Computed values

HSE06 run on α-TeO2, Ir_Te defect (remark: a charge may not be stable; a further charge may be stable) finished: max. stable charge state q = 2 e
HSE06 run on tetragonal BaTiO3 (P4mm), La_Ti defect (remark: the perfect host is probably unstable at 0 K; not checked against measurements) finished: max. stable charge state q = 1 e
DD-RSH-CAM run on trigonal LiNbO3, Cd_Li defect (remark: a further charge may be stable; this method missed its lab check) finished: max. stable charge state q = 1 e, lowest thermodynamically stable charge state = 0.00 e
DD-RSH-CAM run on paraguanajuatite (Bi2Se3), Hf_Bi defect (remark: a further charge may be stable; this method missed its lab check) finished: max. stable charge state q = 1 e, lowest thermodynamically stable charge state = 0.00 e
r2SCAN+rVV10 with HSE06 band edges run on rock-salt PbSe, H_Se defect (remark: a further charge may be stable; this method missed its lab check) finished: max. stable charge state q = 1 e, lowest thermodynamically stable charge state = 0.00 e
HSE06 run on Mg3CdTe4 (P-43m), C on Cd's site, an ordered alloy (remark: a further charge may be stable) finished: max. stable charge state q = 2 e, lowest thermodynamically stable charge state = -2 e
HSE06 run on InSb-I, Be_In defect (remark: this method missed its lab check) finished: max. stable charge state q = 0.00 e, lowest thermodynamically stable charge state = -1 e
DD-RSH-CAM run on BiSbTe3 (P2/m), Cr_i defect, ordered alloy (remark: a lower state may be missing; a charge may not be stable; a further charge may be stable; this method missed its lab check) finished: max. stable charge state q = 2 e
r2SCAN with HSE06 band edges run on HfO2 (Pca21), Na on Hf's site (remark: a charge may not be stable; a further charge may be stable) finished: max. stable charge state q = 1 e
HSE06 run on Al4Sb3As (P-43m), interstitial Ti, an ordered alloy (remark: a lower state may be missing; a further charge may be stable; this method missed its lab check) finished: max. stable charge state q = 2 e, lowest thermodynamically stable charge state = 0.00 e
HSE06 run on 1T-HfS2 (P-3m1), Pt_Hf defect (remark: a charge may not be stable) finished: max. stable charge state q = 0.00 e, lowest thermodynamically stable charge state = -1 e
r2SCAN+rVV10 with HSE06 band edges run on antimonselite (Sb2Se3), F_Se defect, Wyckoff 4c, CN = 3 (Sb), d_avg = 2.87 Å (remark: a further charge may be stable; this method missed its lab check) finished: max. stable charge state q = 1 e, lowest thermodynamically stable charge state = -1 e
DD-RSH-CAM run on cubic perovskite SrTiO3, Ce_Sr defect (remark: a further charge may be stable; not checked against measurements) finished: max. stable charge state q = 2 e, lowest thermodynamically stable charge state = 0.00 e
HSE06 run on ordered Ga0.5Al0.5Sb (P-4m2), Li_i defect, ordered alloy (remark: a lower state may be missing; this method missed its lab check) finished: max. stable charge state q = 1 e, lowest thermodynamically stable charge state = 0.00 e
HSE06 run on ordered In0.25Al0.75As (P-43m), Be_In defect, ordered alloy (remark: not checked against measurements) finished: max. stable charge state q = 0.00 e, lowest thermodynamically stable charge state = -1 e
r2SCAN with HSE06 band edges run on Dy2O3 (Ia-3), Co on Dy's site, on the 8a site with 6 O neighbours at a mean 2.28 Å (remark: a further charge may be stable; this method missed its lab check) finished: max. stable charge state q = 2 e, lowest thermodynamically stable charge state = -2 e
HSE06 run on galena (PbS), F_S defect (remark: a further charge may be stable; this method missed its lab check) finished: max. stable charge state q = 1 e, lowest thermodynamically stable charge state = 0.00 e
HSE06 run on ordered Mg0.125Zn0.875Se (F-43m), C_Zn defect, ordered-alloy host, Wyckoff position 24g, coordinated by 4 Se atoms (mean bond length 2.46 Å) finished: max. stable charge state q = 2 e, lowest thermodynamically stable charge state = -1 e
HSE06 run on Bi3SbTe6 (R-3m), Mg_i defect, ordered alloy (remark: a further charge may be stable; a lower state may be missing; this method missed its lab check) finished: max. stable charge state q = 2 e, lowest thermodynamically stable charge state = 0.00 e
HSE06 run on rhombohedral AlF3, S_F defect (remark: the carriers may be the host's own; a charge may not be stable; a further charge may be stable; not checked against measurements) finished: max. stable charge state q = 5 e
DD-RSH-CAM run on ordered In0.25Al0.75P (P-43m), W_i defect, ordered alloy (remark: a lower state may be missing; this method missed its lab check) finished: max. stable charge state q = 3 e, lowest thermodynamically stable charge state = 0.00 e
DD-RSH-CAM run on hawleyite (CdS), Sr_Cd defect (remark: a charge may not be stable; a further charge may be stable) finished: max. stable charge state q = 2 e, lowest thermodynamically stable charge state = 0.00 e
HSE06 run on rhombohedral Bi2Te3 (R-3m), interstitial Ru (remark: a lower state may be missing; this method missed its lab check) finished: max. stable charge state q = 2 e
DD-RSH-CAM run on ordered Mg0.5Zn0.5Se (P-4m2), W_Mg defect, ordered alloy (remark: a charge may not be stable) finished: max. stable charge state q = 3 e
DD-RSH-CAM run on MgAl2O4 spinel (Fd-3m), interstitial Pt (remark: a lower state may be missing; a charge may not be stable; the carriers may be the host's own; a further charge may be stable; this method missed its lab check) finished: max. stable charge state q = 5 e
DD-RSH-CAM run on ordered Mg0.25Zn0.75Se (P-43m), Sn_Zn defect, ordered alloy finished: max. stable charge state q = 2 e, lowest thermodynamically stable charge state = 0.00 e
DD-RSH-CAM run on HfZrO4 (Cmmm), Be on Zr's site (remark: a further charge may be stable) finished: max. stable charge state q = 3 e, lowest thermodynamically stable charge state = -2 e
r2SCAN with HSE06 band edges run on Al7BN8 (Cm), interstitial Co, an ordered alloy (remark: a lower state may be missing; a further charge may be stable) finished: max. stable charge state q = 3 e, lowest thermodynamically stable charge state = -1 e
HSE06 run on anatase TiO2 (I41/amd), Y on Ti's site (remark: a charge may not be stable; a further charge may be stable; not checked against measurements) finished: max. stable charge state q = 2 e
r2SCAN with HSE06 band edges run on ordered Ga0.125Al0.875N (Cm), Pd_Ga defect, ordered alloy finished: max. stable charge state q = 2 e, lowest thermodynamically stable charge state = -3 e
r2SCAN with HSE06 band edges run on ordered Mg0.5Zn0.5O (Pmc21), Pd_Zn defect, ordered alloy finished: max. stable charge state q = 2 e, lowest thermodynamically stable charge state = -1 e
HSE06 run on rhombohedral LaAlO3 (R-3c), interstitial Cl (remark: a lower state may be missing; the carriers may be the host's own; a charge may not be stable; the guest may have taken a host atom's site; this method missed its lab check) finished: max. stable charge state q = 2 e